Calculated properties

When intermetallic AuCd (space group Pmma) (keeping the MgCd lattice) is calculated with LDA, the density of states within about 0.4 eV of the Fermi level is 0.301 states/eV per atom.
When L12 TiRh3 is calculated with AM05, the density of states within about 0.4 eV of the Fermi level is 0.896 states/eV per atom.
We ran LDA on ruthenium osmium silicide (RuOsSi2) (space group P4/mmm) and found that its density of states within about 0.4 eV of the Fermi level is 0.150 states/eV per atom and its energy of mixing from OsSi and RuSi in the Pm-3m structure is 2.527 meV/atom.
We ran rev-vdW-DF2 on hafnium zirconium carbide (Hf3ZrC4) (space group Pm-3m) and found that its density of states within about 0.4 eV of the Fermi level is 0.143 states/eV per atom.
We ran PBE on ZrTiC2 (space group P4/mmm) and found that its density of states within about 0.4 eV of the Fermi level is 0.170 states/eV per atom and its energy of mixing from ZrC and TiC in the Fm-3m structure is 87.19 meV/atom.
We ran SCAN on Sn2SbAs (space group P4/mmm) (remark: doubtful) and found that its density of states within about 0.4 eV of the Fermi level is 0.396 states/eV per atom.
We ran LDA on intermetallic Mg4RhAu3 (space group Im-3m) and found that its density of states within about 0.4 eV of the Fermi level is 0.396 states/eV per atom and its energy of mixing from MgRh and MgAu in the Pm-3m structure is -7.404 meV/atom.
We ran PBEsol on intermetallic Y2ZnCu (space group Fm-3m) (remark: doubtful) and found that its density of states within about 0.4 eV of the Fermi level is 0.853 states/eV per atom.
We ran revTPSS on L12 AgPt3 (space group Pm-3m) and found that its density of states within about 0.4 eV of the Fermi level is 0.842 states/eV per atom.
When OsSe2 (space group Pa-3) is calculated with PBE (remark: doubtful), the density of states within about 0.4 eV of the Fermi level is 0.088 states/eV per atom.
We ran PBEsol on fcc Pb and found that its density of states within about 0.4 eV of the Fermi level is 0.484 states/eV per atom, its shear modulus (Hill average) is 12.13 GPa, its Young's modulus (Hill average) is 33.48 GPa, its elastic constant C11 is 54.67 GPa, its elastic constant C12 is 42.77 GPa and its elastic constant C44 is 19.45 GPa. In experiments on Pb (Fm-3m), the shear modulus is 5.4 GPa, the Young's modulus is 16 GPa (fcc, 298 K), the C11 is 49.7 GPa (fcc, 298 K), the C12 is 42.3 GPa (single crystal) and the C44 is 14.4 GPa (fcc, single crystal, 298 K).
When hafnium zirconium nitride (HfZrN2) (space group P4/mmm) is calculated with LDA, the density of states within about 0.4 eV of the Fermi level is 0.308 states/eV per atom and the energy of mixing from ZrN and HfN in the Fm-3m structure is 3.618 meV/atom.